Crystal; Symmetry; Functional; Remark; net spin moment [μB/atom]
Sr2Sc2O5; Ima2, no. 46; HSE; -; 0.0
SrGeO3; Pm-3m; PBE0; -; 0.0
Ti5C4N; R-3m, no. 166; r²SCAN; -; 0.0
Mg2GeO4; Cmc21, no. 36; r2SCAN0; -; 0.0
Hf3SiN2; P63/mmc, no. 194; r²SCAN; -; 0.0
LiCu2PS4; I-42m, no. 121; HSE; -; 0.0
NiRhGe; Pnma, no. 62; r2SCAN+rVV10; -; 0.0
Tl2Ag2SnTe4; Fmm2, no. 42; r²SCAN; -; 0.0
NaCa2LaF8; I4/mmm, no. 139; r²SCAN; -; 0.0
CuNb2Te4; Pm; r2SCAN+rVV10; -; 0.0
A-site-ordered perovskite LaCu3Cr4O12; -; r2SCANh; -; 0.0
K2NiF4-type CaNdAlO4; I4mm, no. 107; r²SCAN; 4f moments left out; 0.0
C54 TiGe2; -; GGA-PBEsol; -; 0.0
A15-type V3Ge; -; r²SCAN; the magnetic order is undecided; 0.1
ordered Hg0.8Cd0.2Se; I-4m2, no. 119; HSE; -; 0.0
SrAl2SiO3N2; P212121, no. 19; HSE; -; 0.0
C14 HfAl2; P63/mmc; r²SCAN; -; 0.0
AgCdInS3; Cm, no. 8; r2SCAN+rVV10; -; 0.0
La10Si8O3; P6/mmm, no. 191; r²SCAN; -; 0.0
Nb3N2; R-3c, no. 167; HSE; -; 0.0
RaZnOS; Cmcm, no. 63; HSE; -; 0.0
MgRhIn4; I4/mcm; r²SCAN; -; 0.0
lime (CaO); -; r²SCAN; -; 0.0
CdMnAl4Se8; P-4, no. 81; r2SCAN+rVV10; -; 0.0
Bi2Sn3Te6; R-3m, no. 166; HSEsol; -; 0.0
Ga4SiSb2Te; I-42m, no. 121; HSE06+D3; -; 0.0
MgGe2O3; Pnma, no. 62; r²SCAN; -; 0.0
RbSrNb2O6; P4/mmm, no. 123; r2SCAN+rVV10; -; 0.0
CaNbO3; Pnma, no. 62; GGA-PBEsol; -; 0.0
CaGd2Te4; P2/m, no. 10; r²SCAN; -; 0.0
KInS2; P63/mmc; r2SCAN+rVV10; -; 0.0
Ca3AgZn; P21/m, no. 11; revTPSS; -; 0.0